DFT results

- CoNi₂ in Immm, (001) facet, 11.0 Å film: DFT (PBEsol) surface energy γ 2.79 J m-2
- Zr₅Ti₄Ir₄ in I4/m, (101) facet, 7.9 Å film: MS1 (remark: doubtful: it includes the strain energy of another functional's geometry) surface energy γ 1.88 J m-2
- Ru₄Rh in P3̄m1, (101̄1) facet, 9.3 Å film: HSE06 hybrid DFT (remark: doubtful: it includes the strain energy of another functional's geometry) surface energy γ 3.31 J m-2
- HfNb₃CN₂ in Imm2, (010) facet, 11.1 Å film: MACE-MPA-0 (machine-learned potential) surface energy γ 1.61 J m-2
- LiSnBr₃ in R3c, (112̄0) facet, 7.2 Å film: DFT (PBEsol) surface energy γ 0.15 J m-2
- YScAl2N4 in R3m, (11-20) surface, 4.7 Å film: HSE06 hybrid DFT surface energy γ 2.37 J m-2
- LaNiSiN in P4/nmm, (100) facet, 9.5 Å film: optB86b-vdW (remark: doubtful: it includes the strain energy of another functional's geometry) surface energy γ 1.76 J m-2
- TaPt in P4/nmm, (110) facet, 7.1 Å film: DFT-LDA (remark: doubtful: it includes the strain energy of another functional's geometry) surface energy γ 2.55 J m-2